Simulation summary

- carbon in Fd-3m, No. 227, P interstitial: r2SCAN (remark: the guest may have taken a host atom's site; this charge state isn't settled) phosphorus Bader net charge at a total defect charge of +2 3.28 e
- 2H-molybdenum(IV) sulfide, P substituting for Mo: r2SCAN+rVV10 phosphorus Bader net charge at a total defect charge of 0 0.74 e, phosphorus Bader net charge at a total defect charge of -1 0.73 e
- Si2CN4 in Aea2, P on C's site: r2SCAN (remark: this charge state isn't settled) phosphorus Bader net charge at a total defect charge of -3 2.57 e
- bixbyite In2O3 in Ia-3, P on O's site: r2SCAN phosphorus Bader net charge at a total defect charge of +5 2.41 e, phosphorus Bader net charge at a total defect charge of +3 1.31 e, phosphorus Bader net charge at a total defect charge of +1 -0.02 e